2H-MoSe$_{2}$ (#194), As substitutional on Se; r²SCAN+rVV10 with HSE06 band edges (remark: The perfect crystal gains by a distortion that a defect or a carrier set off in another calculation, so it is probably unstable at 0 K, and these numbers are for the undistorted form); unpaired electron count at charge 0 1; unpaired electron count at charge -1 0.00
SnSiSe$_{3}$ (#14), Al substitutional on Si; r²SCAN+rVV10 with HSE06 band edges (remark: further charges may be stable); unpaired electron count at charge 0 1; unpaired electron count at charge -1 0.00
Be$_{2}$ZnSe$_{3}$ (#9), Al substitutional on Zn; r²SCAN with HSE06 band edges; unpaired electron count at charge +1 0.00; unpaired electron count at charge 0 1; unpaired electron count at charge -1 0.00
YScO3 (Pnma), Sc vacancy; r²SCAN with HSE06 band edges (remark: further charges may be stable); unpaired electron count at charge +1 0.00; unpaired electron count at charge -2 1; unpaired electron count at charge -3 0.00
YBi(PO4)2 (I-4m2), interstitial O; r²SCAN with HSE06 band edges; unpaired electron count at charge +1 1; unpaired electron count at charge 0 0.00; unpaired electron count at charge -2 0.00
Al$_{2}$Ca$_{3}$O$_{6}$ (#139), Fe substitutional on Al; r²SCAN with HSE06 band edges; unpaired electron count at charge +1 4; unpaired electron count at charge 0 5; unpaired electron count at charge -1 4; unpaired electron count at charge -2 3
SrYF5 (C2/c), Zr on Y's site; r²SCAN with HSE06 band edges; unpaired electron count at charge +1 0.00; unpaired electron count at charge 0 1; unpaired electron count at charge -1 0.00
ε-GaSe, Cl substitutional on Se, 2g site at (0, 0, 0.35); r²SCAN+rVV10 with HSE06 band edges; unpaired electron count at charge +1 0.00; unpaired electron count at charge 0 1; unpaired electron count at charge -1 0.00